Calculated properties

| Formula | Symmetry | Method | Average distance from the Eu site to its 6 nearest neighbors [Å] |
|---|---|---|---|
| strontium europium magnesium antimonide (SrEuMg₄Sb₄) | No. 10 | PBEsol | 3.295 |